First-principles data

We ran r²SCAN+D3(BJ)-ATM on the (010) surface of Cd2HgTe3 [Imm2] (6.9 Å film) and found that its electron affinity is 3.7 eV. When Ga substituting for Pb in CsKMgPb [Pm] (1 in 12) is calculated with HSE06, the calculated energy separation between the highest filled and lowest empty states is 0.000 eV. We ran LDA on ScTlGeBr6 [P312] (remark: doubtful: it includes the strain energy of another functional's geometry) and found that its formation energy from the elements is -1.4 eV atom⁻¹. When Bi substituting for Ta (site 1 of 3) in Hf3Ta4NbC8 [P2/m] (1 in 8) is calculated with MS1, the D(E) averaged from about 0.4 eV below to about 0.4 eV above E$_F$ is 0.238 states/eV per atom. When Se substituting for Br (next to 1 Ca and 2 Pb) in a sheet of Ca2PbBr6 (1 in 18) is calculated with r2SCAN, the electron affinity is 6.5 eV. When a sheet of divanadium pentoxide (V$_2$O$_5$) [P2$_1$/c] (1L nanosheet) is calculated with r²SCAN+D3(BJ), the mean nearest-neighbour (NN) spacing is 1.654 Å, the thickness excluding van der Waals radii is 3.839 Å, the a-axis length is 5.193 Å and the lattice constant b is 10.02 Å. We ran BLYP on the (0001) surface of Ta3Se4 [P63/m] (8.5 Å film) and found that its D(E) averaged from about 0.2 eV below to about 0.2 eV above E$_F$ is 0.784 states/eV per atom. We ran PBEsol on Mn replacing Pt (site 3 of 3) in Pt$_5$Pd$_2$Zn [Pbam] (Mn doping level: 5%) and found that its D(E) averaged from about 0.4 eV below to about 0.4 eV above E$_F$ is 1.033 states/eV per atom, its spin polarization near the Fermi level is 3.06 % and its maximum site-projected spin moment is 3.703 μ_B. When the KCdAs(100) surface [P4/nmm] (9.0-Å-thick slab) is calculated with TASK, the ionisation energy is 2.9 eV. When Ba replacing Rb in RbKPdBr$_4$ [Pmmm] (substituted fraction x = 1/8) is calculated with GAM (remark: doubtful: it includes the strain energy of another functional's geometry), the substitution energy E$_{sub}$ is -1.8 eV. When Sb replacing Sn in Pb$_3$SnS$_4$ [Pm] (substituted fraction x = 1/4) is calculated with rVV10 (remark: doubtful), the substitution energy E$_{sub}$ is 1.1 eV. We ran PET-OMat-S (machine-learned potential) on the (010) surface of Sr2N2Cl [C2/c] (6.1 Å film) and found that its surface energy γ is 0.5 J/m2. We ran LDA on Sb replacing Te (site 2 of 4) in Cd$_5$ZnSe$_2$Te$_4$ [P3m1] (substituted fraction x = 1/16) (remark: doubtful: the moment doesn't fit the electron count, so bands are partly filled on this k-mesh) and found that its total spin moment m$_s$ of the cell is 0.526 μ_B and its maximum site-projected spin moment is 0.094 μ_B. When Li substituting for Nb in WC-type NbN [P-6m2] (1 in 18) is calculated with r2SCAN, the D(E) averaged from about 0.4 eV below to about 0.4 eV above E$_F$ is 0.216 states/eV per atom. We ran PBEsol on a neutral vacant Hf site (site 3 of 3) in Hf$_3$MoC$_2$Si$_2$ [P3m1] (supercell of 32 atoms) and found that its D(E) averaged from about 0.4 eV below to about 0.4 eV above E$_F$ is 0.393 states/eV per atom. We ran r2SCAN on the TlHBr$_2$(100) surface [I4/mcm] (11.0-Å-thick slab) and found that its ionisation energy is 6.3 eV.